Computed values

| Formula | Symmetry | Case | Method | Result |
|---|---|---|---|---|
| Co2 Sn5 Y4 | C2/m | -0.5% equibiaxial strain in (010) | DFT-r2SCAN | density of states within about 0.4 eV of the Fermi level 0.592 states/eV per atom; energy relative to the unstrained cell 0.531 meV/atom; mean in-plane stress, positive in tension -0.766 GPa |
| Co1 Cu1 O4 | I41md | - | DFT (LDA) | density of states within about 0.4 eV of the Fermi level 0.770 states/eV per atom; spin polarisation near the Fermi level -13.03 %; largest spin moment on one atom 0.892 μB |